SiO₂-covered Si(001) (model #3), Si atom (bonded to 4 Si at 2.31 to 2.36 Å; 2.4 Å from the defect's centre; 4.8 Å into the Si from the interface) at a Si vacancy (charge +1; spin moment 1 μB; 3.4 Å into the Si from the interface) in a stack | PBEsol ΔSCF on HSE06 geometries (remark: atoms' shifts narrowly missed their lab check; one small model of the interface; atoms move off their sites; the defect has rebonded away from its first site; the frozen core made Si's shifts 12% too large in test molecules) | initial-state part of the Si 2p shift (relative to the same atom without the defect): 0.21 eV | final-state (screening) part of the Si 2p shift (relative to the same atom without the defect): -0.04 eV
AsGa, interstitial Cr, defect conc. 1E20/cm3, q = +1, 5 unpaired e⁻, excl. free-carrier scattering | PBEsol (partly with r²SCAN force constants) + T-matrix and Boltzmann transport (remark: the same calculation in r2SCAN missed its lab check on dopants that give free carriers; the defect's scattering is probably a little low; leaves out scattering by the defect's spin or reorientation) | lattice thermal conductivity at 300 K (with only the defect's force-constant change, as if it had no mass): 25.6 W/(m K)
cubic HfN (Fm3̄m), free-standing [110] nanowire (d = 0.43 nm), 4 atoms per unit cell, composition Hf₂N₂ | RPBE on rescaled r²SCAN geometries | density of states at the Fermi level (broadened, with the Fermi level inside its gap): 0.0022 states/(eV atom)
o-HfO₂ (Pca2₁), Sc substituting for Hf complexed with an O-site vacancy, charge +2, spin 1/2, on the O site with 3 Hf at a mean 2.10 Å, about C1 symmetry, nucleus: O with 3 Hf at 2.03 to 2.26 Å, 2.54 Å from the atom with the most spin | r²SCAN on HSE06 geometries (remark: the electron may be partly the host's own; in a test radical the isotropic part was over 25% off the all-electron value) | isotropic ¹⁷O hyperfine coupling a: -22.9 MHz | axial ¹⁷O hyperfine coupling b (A∥ = a + 2b): -22.8 MHz
CH₃CH₂OH* dissociation to CH₂CH₂OH* + H* at the (111) surface of platinum | harmonic transition-state theory on RPBE//rev-vdW-DF2 | log10 of the backward rate constant in s⁻¹ (300 °C, per site at unit coverages): 5.8 | log10 of the reaction probability per collision from the gas (300 °C): -13.9
gaseous HSO2, name: hydridodioxosulfur | binary-encounter-Bethe (BEB) theory on G0W0 levels//ωB97X-D3(BJ) (remark: this method missed its lab check) | peak total electron-impact ionization cross section: 6.26 Å²
beta-Ga2O3 (C2/m), S on O's site next to a vacancy of O, in the lowest form on its migration path | PBEsol (remark: a rival form or path lies close; not checked against measurements) | lowest principal value of the elastic dipole (positive if it expands the crystal) (charge 0): 1.0 eV | middle principal value of the elastic dipole (positive if it expands the crystal) (charge 0): 6.6 eV | highest principal value of the elastic dipole (positive if it expands the crystal) (charge 0): 13.0 eV
gaseous Si(NMe2)2(OEt), name: bis(dimethylamido)(ethoxo)silicon | binary-encounter-Bethe (BEB) theory on G0W0 levels//ωB97X-D3(BJ) (remark: not checked against measurements) | electron energy at the peak of the ionization cross section: 74 eV
the fourth transition state in the aqueous cleavage of the Si-N bond of Si(NH2)2-NH in the ring Si(NH2)2NH(SiH2NH)3 (a cluster model of silicon nitride) by water (helped by H3PO4), 3 further explicit waters, etchant at 1 mol/L, associative path; at this point: H transfer | ωB97M-V/SMD//B3LYP-D4 | Si-N Wiberg bond order (bond to the leaving group): 0.63 | intrinsic atomic orbital charge on the central Si: 1.69 e | intrinsic atomic orbital charge on the leaving N: -1.15 e
amorphous InGaO_x (In/Ga = 1/1), Ga atom (bonded to 4 O; 1.75 Å from the defect) at an O vacancy (charge +2; the missing O was bonded to 1 In and 2 Ga; nearest metals Ga at 1.7 Å, Ga at 1.8 Å, In at 2.1 Å, Ga at 2.9 Å and Ga at 3.2 Å) | LAK on r²SCAN geometries (remark: such values missed their lab check; a learned potential made the glass; includes a lasting rearrangement of the glass) | quadrupole coupling C_Q of ⁷¹Ga: 17.1 MHz
amorphous In-Ga-Zn oxide (In:Ga:Zn = 3:2:1), Ga atom (bonded to 5 O; 3.70 Å from the defect) at an O vacancy holding one H (charge +1; as H on metal; the missing O was bonded to 2 In and 1 Ga; nearest metals Ga at 1.8 Å, In at 2.2 Å, In at 2.3 Å, In at 3.6 Å and Ga at 3.7 Å) | r²SCAN (remark: such values missed their lab check; a learned potential made the glass) | quadrupole coupling C_Q of ⁷¹Ga: 15.7 MHz | field-gradient asymmetry η: 0.57
cubic AlIr (Pm3̄m), vacancy-assisted Ti migration, on the Ir sublattice, in a pair with one Ir vacancy | r²SCAN | Bader charge of Ti (in the lowest state): 0.92 e | magnetic moment of Ti (in the lowest state): 1.39 μB | relaxation volume (in the lowest state): -1.6 Å³ | shortest Ti-Al distance (in the lowest state): 2.63 Å | shortest Ti-Ir distance (in the lowest state): 2.96 Å
amorphous GaZnO_x (Ga/Zn = 1/2), Zn atom (bonded to 4 O; to 5 O without the defect; 3.77 Å from the defect) at an O vacancy holding two H (charge 0; as two H on metals; the missing O was bonded to 1 Ga and 3 Zn; nearest metals Ga at 1.8 Å, Zn at 2.1 Å, Zn at 2.2 Å, Zn at 3.1 Å and Zn at 3.2 Å) | r²SCAN (remark: such values missed their lab check; a learned potential made the glass; includes a lasting rearrangement of the glass) | quadrupole coupling C_Q of ⁶⁷Zn: -16.4 MHz | field-gradient asymmetry η: 0.80
lone Bi adatom at a square-microfaceted A step on Ag(111) | transition-state theory on PBEsol with r²SCAN+rVV10's prefactor (remark: the same calculation in r2SCAN+rVV10 missed its lab check on barriers; only a scale, as the barrier is under 3 kT) | rate per path of hopping on the terrace (25 °C): 8.7e+10 s⁻¹ | rate per path of hopping on the terrace (100 °C): 1.5e+11 s⁻¹ | rate per path of hopping on the terrace (250 °C): 2.8e+11 s⁻¹ | rate per path of hopping on the terrace (400 °C): 4e+11 s⁻¹
aqueous reaction in which the HO₂⁻ anion oxidizes the germanium–tin bond of the GeSn model cluster GeF₃-SnH₃, 3 more waters included explicitly, 1 mol dm⁻³ etchant, oxidation proceeds stepwise | ωB97M-V/C-PCM//B3LYP-D4 (remark: this method missed its lab check; probably too high, as this functional overestimates saddles with a long O-O bond) | Gibbs energy of the fifth transition state relative to the separated reactants (Ge-O forms, O-O breaks and H transfer, 25 °C): 10.8 kJ/mol
an antiparallel bilayer of H-WTe2 on SnS2 with its upper layer shifted 5/12 of the cell's long diagonal from AbC CbC stacking, sites lettered from the bottom, anions in capitals, strained to a common lattice, AbC AcA is at 1/3 | r²SCAN+rVV10 (remark: not checked against measurements; rough, as the gap is nearly or fully closed) | energy relative to AbC AcA stacking: 13.27 meV per unit cell | interlayer spacing between the facing atomic planes: 3.340 Å | electrostatic potential step (vacuum above minus below): 163.6 mV
bare InP(110), Cl atom (in ClH2Si; bonded to Si) of reacted SiH2Cl2 (split into ClH2Si (on P) and Cl (on In)), coverage 0.68 per nm² | r²SCAN on r²SCAN+rVV10 geometries (remark: other products may be lower) | Bader charge of Cl (ground state): -0.76 e | Bader charge of Cl (with the core hole, counting its charge): -0.03 e | adsorbate's gain of Bader electrons with the core hole (which overstates the charge transfer): 0.33
surface dissociation step CH₂CCHC(CH₂)O* + * → CH₂C(O)CHCCH* + H* on Al/Ru-terminated RuAl(110) | harmonic transition-state theory on optB88-vdW//rev-vdW-DF2 (remark: the same calculation in rev-vdW-DF2 missed its lab check on barriers) | log10 of the forward rate constant in s⁻¹ (200 °C): 11.4 | log10 of the forward rate constant in s⁻¹ (300 °C): 11.8 | log10 of the forward rate constant in s⁻¹ (400 °C): 12.0 | log10 of the backward rate constant in s⁻¹ (300 °C, per site at unit coverages): 8.0
Si(100)-(2×1):H with one H bonded to each Si of every dimer, band of the bend of CH bonded to two C and Hf (the 5th highest in wavenumber of 6 such; 6 modes per cell) at the reacting site after the step Si-H* + Hf(MeCp)2Me(OMe) → Si-Hf(MeCp)2(OMe)* + CH4, 1.2 nm² surface cell | PBEsol (remark: not checked against measurements; the product may have lower forms; rough, from few k-points) | infrared intensity (per cell, summed over both in-plane directions): 340 km/mol
cubic SZn, vanadium substituting for Zn, lowest-energy structure taken separately for each charge | DD-r²SCAN (remark: not checked against measurements) | transition level above valence band (+1/0): 1.90 eV | pressure coefficient of the transition level's height above the valence band (+1/0): 1 meV/GPa | pressure coefficient of the transition level's depth below the conduction band (+1/0): 61 meV/GPa
bare monoclinic ZrO2(-111), S atom (bonded to H and C, and to Zr of the surface; donating an H bond to O) of intact adsorbed BuSH, coverage 0.75 per nm² | r²SCAN on r²SCAN+rVV10 geometries (remark: at best metastable, as a reacted form is lower) | Bader charge of S (ground state): -0.18 e | Bader charge of S (with the core hole, counting its charge): -0.14 e | adsorbate's gain of Bader electrons with the core hole (which overstates the charge transfer): 0.23
reaction TiCpCl3* → Ti(cyclo[CCHCHCHCH])Cl3* + H* on Al-terminated γ-TiAl(110) precovered with 6.6 H per nm², supercell area of 1.37 nm² | RPBE//rev-vdW-DF2 (remark: the layer rearranges into a lower form than its reference; the layer has a lower arrangement that the search missed; counts from the reactant's rearranged layer; the top may be too high, as its layer is in a higher form than the reactant's) | activation barrier from the adsorbed reactant: 1.59 eV
vaporization of solid Yb₂(C₅H₅)₄(NH₂)₂ to Yb₂(C₅H₅)₄(NH₂)₂(g), molecular crystal, space group I222 | r²SCAN+rVV10//rev-vdW-DF2 (remark: the same calculation in rev-vdW-DF2 missed its lab check on differences between like compounds) | static sublimation energy (no vibrations): 156.4 kJ/mol | sublimation enthalpy at 298 K: 150.2 kJ/mol
c-In₂O₃, Mg substituting for In complexed with N substituting for O, charge +1, spin 1/2, on the In site with 6 O at a mean 2.19 Å, about C1 symmetry, nucleus: In with 5 O at 2.08 to 2.20 Å, 3.06 Å from the atom with the most spin | PBEsol on HSE06 geometries (remark: the isotropic part lacks core polarization) | isotropic ¹¹⁵In hyperfine coupling a: -9.57 MHz | axial ¹¹⁵In hyperfine coupling b (A∥ = a + 2b): 1.59 MHz